Calculated properties

At the rev-vdW-DF2 level, an ordered monolayer of the phosphonic acid C6H7O3P (R-PO(OH)2 → RPO3* + H2, R = phenyl) on clean cobalt (0001) surface (3.17 molecules per nm², 1 per cell) (remark: not checked against measurements; uncertain by about 0.2 μB) shows a change in the ferromagnetic slab's spin moment on coating of 0.3 μB per molecule.